Calculated properties

Task: estimate the SevenNet-0+D3(BJ) (machine-learned potential) result for RbCaCO3F (space group P-6m2).
Answer: C44 18.26 GPa, Voigt-Reuss-Hill Poisson ratio ν_VRH 0.302, polycrystalline longitudinal elastic wave velocity vl 5.147 km/s, S-wave velocity of the polycrystalline material 2.741 km/s and θD^el 367.9 K

Q: What does B3LYP give for ordered In0.6Ga0.2Al0.2N (space group R3m) (biaxial ε∥ = -3%, (10-10) plane)?
A: The calculated band gap is 1.67 eV.